r2SCAN+rVV10 run on Pt2GeO6 (C2/m, monoclinic) finished: lowest optical phonon at the zone centre (negative if imaginary) = 110.0 cm⁻¹
PBEsol run on Cs2LiAlCl6 (P-3m1) finished: lowest optical phonon at the zone centre (negative if imaginary) = 37.95 cm⁻¹, mean electronic relative permittivity = 2.895, long-wavelength refractive index (mean over directions) = 1.702, birefringence (extraordinary less ordinary index) = -0.001
MACE-MPA-0 (machine-learned potential) run on LaRuBiO6 (P312) finished: lowest optical phonon at the zone centre (negative if imaginary) = 59.30 cm⁻¹
HSE06 run on Mg2CuAlSe4 (I-42m), +3% biaxial strain in the (100) plane finished: lowest optical phonon at the zone centre (negative if imaginary) = 69.03 cm⁻¹
SevenNet-0 (machine-learned potential) run on CsInMo2O8 (P-3m1, trigonal) finished: lowest optical phonon at the zone centre (negative if imaginary) = -50.63 cm⁻¹
r²SCAN run on Na2PbZnF6 (Fm-3m, cubic) finished: lowest optical phonon at the zone centre (negative if imaginary) = -138.2 cm⁻¹, mean electronic relative permittivity = 2.353, long-wavelength refractive index (mean over directions) = 1.534, birefringence (extraordinary less ordinary index) = 0.000
LDA run on BiSI (P3m1) finished: lowest optical phonon at the zone centre (negative if imaginary) = 72.71 cm⁻¹
r²SCAN run on CoIr3Sb4Te4 (R3, rhombohedral), +2.4% biaxial strain parallel to (0001) finished: lowest optical phonon at the zone centre (negative if imaginary) = 90.13 cm⁻¹